Computed values

r2SCAN run on cubic Ga2Ti3O in P4132, cubic finished: crystal density = 6.25 g/cm³, decomposition energy ΔEd (compound minus competing phases) = -28 meV atom⁻¹, cohesive energy of the solid = 5.08 eV per atom, density of states at the Fermi level = 0.22 per eV per atom
G0W0 from HSE06 run on CsBa2Ga2F11 in I4/mmm finished: lowest direct QP gap from one-shot GW starting from HSE06 = 11.51 eV, G0W0 offset of the lowest direct gap above the band gap (HSE06 starting point) = 0.10 eV
r2SCAN run on rhombohedral Al2SrAs2O7 in R32, rhombohedral, (10-14) surface plane finished: surface energy σ = 0.95 J/m²
r2SCAN+rVV10 run on CaPb2Sb2 in R-3m, (0001) surface finished: ionization potential = 3.28 eV
derived from the RPA on the spins' coupling (on r2SCAN+U's orbitals) run on rhombohedral MnK4F6 in R-3c, rhombohedral (remark: too small to rank the orders) finished: RPA energy of the ferromagnetic state relative to the most stable antiparallel order = 0.0 meV per magnetic atom
r2SCANh run on antifluorite sodium oxide finished: theoretical direct band gap = 3.41 eV, crystal density = 2.50 g/cm³, decomposition energy ΔEd (compound minus competing phases) = -385 meV atom⁻¹; vs measured: density = 2.39 g/cm³ (fluorite, X-ray)
a photovoltaic cell's simulation (drift-diffusion, with HSE06's gap and AMSET on r2SCAN's bands) run on monoclinic Ge4SiS6 in Cc, monoclinic finished: PCE under solar illumination = 8.4 %, FF under sunlight = 80 %, Jsc/Pin under sunlight = 78 mA/W, Voc (solar illumination) = 1.35 V
r2SCAN run on orthorhombic MoBiO4 in Pna21, orthorhombic (remark: the magnetic order is undecided) finished: net magnetic moment μ = 0.15 Bohr magnetons per atom
AFQMC on cohesion (against r2SCAN+rVV10) run on chalcopyrite lithium indium telluride in I-42d, tetragonal finished: AFQMC correction to E_coh = -0.06 eV per atom
r2SCAN+rVV10 run on rhombohedral CaBa2B6O12 in R-3, rhombohedral, (01-15) surface plane finished: surface energy σ = 0.58 J/m²
diffusion Monte Carlo on cohesion (with LDA's fixed nodes, against r2SCAN) run on MgAl2O4 in Cmcm finished: diffusion Monte Carlo correction to the cohesive energy = 0.00 eV per atom
AFQMC on cohesion (against r2SCAN) run on rhombohedral YBiB2O6 in R-3, rhombohedral finished: AFQMC correction to E_coh = -0.01 eV per atom
r2SCAN run on hexagonal chromium dinitride (CrN2) in P63/mmc, hexagonal, (0001) surface plane, spin-restricted (remark: may be polar) finished: surface energy σ = 2.91 J/m²
r2SCAN run on K2NaAs in P63/mmc finished: mean atomic volume = 32.3 Å³/atom
rev-vdW-DF2 run on monoclinic SiBrCl2 in C2/m, monoclinic finished: formation energy from the elements = -1.08 eV per atom
PBEsol run on ZrNb2C2 in R-3m finished: formation energy from the elements = -0.70 eV per atom